{"compound": "HfPdBi", "space_group": "I4mm", "system": "(110) surface, 14.3 Å film", "method": "PET-OMat-S (machine-learned potential)", "surface energy [J/m²]": 0.9}
{"compound": "RuCuAl4", "space_group": "P4/nmm", "system": "(100) surface, 6.2 Å film", "method": "PBE+rVV10L", "remark": "doubtful: it includes the strain energy of another functional's geometry", "surface energy [J/m²]": 1.5}
{"compound": "monoclinic Na6ZnSn2", "space_group": "C2/m", "system": "(010) face, 5.5-Å-thick slab", "method": "DFT (PBE)", "surface energy [J/m²]": 0.3}
{"compound": "monoclinic GST (Ge2Sb2Te5)", "space_group": "Cm", "system": "(010) face, 9.0-Å-thick slab", "method": "SevenNet-l3i5 (machine-learned potential)", "surface energy [J/m²]": 0.1}